According to PET-OMat-S (machine-learned potential), Ca₂Cu₃PdGe₂P₂ [C2] has a G_Hill of 43.53 GPa, a polycrystalline Young's modulus (Hill) of 112.1 GPa, a Poisson's ratio (Voigt–Reuss–Hill average) of 0.288, a polycrystalline longitudinal sound velocity of 5.053 km s⁻¹, a polycrystalline transverse sound velocity of 2.758 km s⁻¹ and a ΘD (elastic) of 356.5 K.
At the SG4 level, Hg2Tl4SeS [P2/m] shows a G_Hill of 9.28 GPa, a polycrystalline Young's modulus (Hill) of 24.09 GPa, a Poisson's ratio (Voigt–Reuss–Hill average) of 0.298, a polycrystalline longitudinal sound velocity of 1.813 km s⁻¹, a polycrystalline transverse sound velocity of 0.973 km s⁻¹ and a ΘD (elastic) of 106.3 K.
At the PBEsol level, PtCuO₂ [P2/m] (same cell size and shape as PtAgO₂) shows a G_Hill of 35.13 GPa, a polycrystalline Young's modulus (Hill) of 91.43 GPa, a Poisson's ratio (Voigt–Reuss–Hill average) of 0.301, a polycrystalline longitudinal sound velocity of 3.700 km s⁻¹, a polycrystalline transverse sound velocity of 1.972 km s⁻¹ and a ΘD (elastic) of 276.5 K.
According to vdW-DF-C09, HgSbP [R3m] has a G_Hill of 17.97 GPa, a polycrystalline Young's modulus (Hill) of 48.00 GPa, a single-crystal elastic constant C11 of 80.88 GPa, a single-crystal elastic constant C12 of 46.79 GPa, a single-crystal elastic constant C13 of 32.42 GPa and a single-crystal elastic constant C33 of 62.45 GPa.
At the PET-OMAD-S (machine-learned potential) level, Mg₃RuPd₂Ge₃ [P6̄2m] shows a G_Hill of 47.58 GPa, a polycrystalline Young's modulus (Hill) of 125.0 GPa, a single-crystal elastic constant C11 of 185.4 GPa, a single-crystal elastic constant C12 of 95.97 GPa, a single-crystal elastic constant C13 of 79.48 GPa and a single-crystal elastic constant C33 of 138.0 GPa.
At the SevenNet-0 (machine-learned potential) level, Zn5MnPt6 [Immm] (remark: not the ground state) shows a G_Hill of 34.41 GPa, a polycrystalline Young's modulus (Hill) of 96.81 GPa, a Poisson's ratio (Voigt–Reuss–Hill average) of 0.407, a polycrystalline longitudinal sound velocity of 3.876 km s⁻¹, a polycrystalline transverse sound velocity of 1.536 km s⁻¹ and a ΘD (elastic) of 211.4 K.
According to PET-MAD-S 1.6 (machine-learned potential), Zr6CO2 [P-31m] (on the lattice of Ti6CO2) has a G_Hill of 128.9 GPa, a polycrystalline Young's modulus (Hill) of 350.8 GPa, a single-crystal elastic constant C11 of 594.4 GPa, a single-crystal elastic constant C12 of 304.5 GPa, a single-crystal elastic constant C13 of 351.1 GPa and a single-crystal elastic constant C33 of 574.5 GPa.
At the PBEsol level, tetragonal barium tungsten oxide (initially I41/a) shows a G_Hill of 25.17 GPa, a polycrystalline Young's modulus (Hill) of 66.64 GPa, a single-crystal elastic constant C11 of 98.03 GPa, a single-crystal elastic constant C12 of 59.42 GPa and a single-crystal elastic constant C13 of 43.84 GPa.
According to EAM (force field), PdNi₇ [P6̄m2] has a G_Hill of 65.72 GPa, a polycrystalline Young's modulus (Hill) of 173.3 GPa, a single-crystal elastic constant C11 of 280.6 GPa, a single-crystal elastic constant C12 of 136.8 GPa, a single-crystal elastic constant C13 of 86.35 GPa and a single-crystal elastic constant C33 of 258.5 GPa.
At the PET-OMAD-S (machine-learned potential) level, In₂Al₆N₅As₃ [P3m1] shows a G_Hill of 11.32 GPa, a polycrystalline Young's modulus (Hill) of 32.52 GPa, a single-crystal elastic constant C11 of 123.2 GPa, a single-crystal elastic constant C12 of 73.32 GPa, a single-crystal elastic constant C13 of 50.66 GPa and a single-crystal elastic constant C33 of 170.8 GPa.
At the PET-OMat-S (machine-learned potential) level, RbTiSe2 [C2/c] shows a G_Hill of 5.56 GPa, a polycrystalline Young's modulus (Hill) of 14.52 GPa, a Poisson's ratio (Voigt–Reuss–Hill average) of 0.305, a polycrystalline longitudinal sound velocity of 2.379 km s⁻¹, a polycrystalline transverse sound velocity of 1.259 km s⁻¹ and a ΘD (elastic) of 128.8 K.
According to PET-OMat-S (machine-learned potential), Sr₂CdAsSb [Cmc2₁] has a G_Hill of 21.47 GPa, a polycrystalline Young's modulus (Hill) of 53.58 GPa, a Poisson's ratio (Voigt–Reuss–Hill average) of 0.248, a polycrystalline longitudinal sound velocity of 3.575 km s⁻¹, a polycrystalline transverse sound velocity of 2.070 km s⁻¹ and a ΘD (elastic) of 215.2 K.
According to CHGNet 0.3.0 (machine-learned potential), FeCoF₆ [R3̄] has a G_Hill of 21.66 GPa, a polycrystalline Young's modulus (Hill) of 52.39 GPa, a single-crystal elastic constant C11 of 53.55 GPa, a single-crystal elastic constant C12 of 3.47 GPa, a single-crystal elastic constant C13 of 25.56 GPa and a single-crystal elastic constant C33 of 69.52 GPa.
At the SevenNet-l3i5 (machine-learned potential) level, V₆CrRu [Cmmm] shows a G_Hill of 54.40 GPa, a polycrystalline Young's modulus (Hill) of 149.8 GPa, a Poisson's ratio (Voigt–Reuss–Hill average) of 0.377, a polycrystalline longitudinal sound velocity of 6.184 km s⁻¹, a polycrystalline transverse sound velocity of 2.750 km s⁻¹ and a ΘD (elastic) of 390.6 K.
At the PET-OMAD-S (machine-learned potential) level, Cd3Mg2STe4 [Cm] shows a G_Hill of 13.16 GPa, a polycrystalline Young's modulus (Hill) of 35.59 GPa, a Poisson's ratio (Voigt–Reuss–Hill average) of 0.352, a polycrystalline longitudinal sound velocity of 3.441 km s⁻¹, a polycrystalline transverse sound velocity of 1.643 km s⁻¹ and a ΘD (elastic) of 174.0 K.
At the r2SCAN level, BaCo₂Si [P6₃/mmc] (remark: doubtful) shows a G_Hill of 30.82 GPa, a polycrystalline Young's modulus (Hill) of 81.93 GPa, a single-crystal elastic constant C11 of 201.3 GPa, a single-crystal elastic constant C12 of 77.63 GPa, a single-crystal elastic constant C13 of 16.82 GPa and a single-crystal elastic constant C33 of 130.4 GPa.
At the Stillinger-Weber (force field) level, Cd₆ZnS₂Se₅ [R3m] shows a G_Hill of 33.16 GPa, a polycrystalline Young's modulus (Hill) of 83.45 GPa, a single-crystal elastic constant C11 of 107.9 GPa, a single-crystal elastic constant C12 of 36.31 GPa, a single-crystal elastic constant C13 of 31.33 GPa and a single-crystal elastic constant C33 of 104.4 GPa.
At the PET-OMat-S (machine-learned potential) level, Mn₂Co₃In [Cmmm] shows a G_Hill of 79.88 GPa, a polycrystalline Young's modulus (Hill) of 204.4 GPa, a Poisson's ratio (Voigt–Reuss–Hill average) of 0.279, a polycrystalline longitudinal sound velocity of 5.461 km s⁻¹, a polycrystalline transverse sound velocity of 3.022 km s⁻¹ and a ΘD (elastic) of 429.6 K.
According to PET-OMat-S (machine-learned potential), La4Ag2PbGa [R-3m] has a G_Hill of 15.74 GPa, a polycrystalline Young's modulus (Hill) of 42.53 GPa, a single-crystal elastic constant C11 of 73.56 GPa, a single-crystal elastic constant C12 of 39.12 GPa, a single-crystal elastic constant C13 of 32.52 GPa and a single-crystal elastic constant C33 of 72.86 GPa.
At the SevenNet-l3i5 (machine-learned potential) level, V₂Os [P3̄m1] shows a G_Hill of 50.07 GPa, a polycrystalline Young's modulus (Hill) of 140.0 GPa, a single-crystal elastic constant C11 of 388.7 GPa, a single-crystal elastic constant C12 of 232.0 GPa, a single-crystal elastic constant C13 of 144.8 GPa and a single-crystal elastic constant C33 of 288.9 GPa.
According to EAM (force field), Mg₂Al [C2/c] has a G_Hill of 22.16 GPa, a polycrystalline Young's modulus (Hill) of 57.25 GPa, a Poisson's ratio (Voigt–Reuss–Hill average) of 0.292, a polycrystalline longitudinal sound velocity of 6.178 km s⁻¹, a polycrystalline transverse sound velocity of 3.351 km s⁻¹ and a ΘD (elastic) of 402.2 K.
At the PBEsol level, niobium monoarsenide [I4₁md] (same cell size and shape as NbP) shows a G_Hill of 112.6 GPa, a polycrystalline Young's modulus (Hill) of 296.2 GPa, a single-crystal elastic constant C11 of 409.5 GPa, a single-crystal elastic constant C12 of 248.0 GPa, a single-crystal elastic constant C13 of 204.5 GPa and a single-crystal elastic constant C33 of 316.5 GPa.
At the MACE-MPA-0 (machine-learned potential) level, Co₃GaC [Pm3̄m] shows a G_Hill of 91.82 GPa, a polycrystalline Young's modulus (Hill) of 240.4 GPa, a single-crystal elastic constant C11 of 389.8 GPa, a single-crystal elastic constant C12 of 119.9 GPa, a single-crystal elastic constant C44 of 70.64 GPa and a Poisson's ratio (Voigt–Reuss–Hill average) of 0.309.
According to PET-OMAD-S (machine-learned potential), HfZrW2C4 [P2/m] has a G_Hill of 168.6 GPa, a polycrystalline Young's modulus (Hill) of 422.0 GPa, a Poisson's ratio (Voigt–Reuss–Hill average) of 0.251, a polycrystalline longitudinal sound velocity of 6.316 km s⁻¹, a polycrystalline transverse sound velocity of 3.640 km s⁻¹ and a ΘD (elastic) of 538.1 K.